| Compound | Symmetry | Case | Method | Remark | Surface energy [J/m²] |
|---|---|---|---|---|---|
| TiPdSi | P-62m | (10-10) surface, 9.2 Å film | HSE | doubtful: it includes the strain energy of another functional's geometry | 2.13 |
| orthorhombic MnIr5(010) | Cmmm | 22.7 Å thick layer | GGA-PBEsol | - | 3.18 |
| monoclinic Zr2CoGe(001) | P2_1/m | 6.9 Å thick layer | SOGGA | doubtful: it includes the strain energy of another functional's geometry | 1.97 |
| hexagonal KYO2(11-20) | P6_3/mmc | 5.1 Å thick layer | r²SCAN+D3(BJ) | - | 1.46 |
| orthorhombic BaHfSe3(001) | Cmcm | 10.4 Å thick layer | optB88-vdW | doubtful: it includes the strain energy of another functional's geometry | 0.52 |
| SrIn2I4 | C2/m | (001) surface, 16.4 Å film | HSE | - | 0.02 |
| tetragonal ThPt2B2C(100) | I4/mmm | 3.8 Å thick layer | PET-MAD-S 1.6 (machine-learned potential) | - | 1.95 |
| trigonal Na2ThF6(11-20) | P-31m | 11.3 Å thick layer | r²SCAN-L | doubtful: it includes the strain energy of another functional's geometry | 0.45 |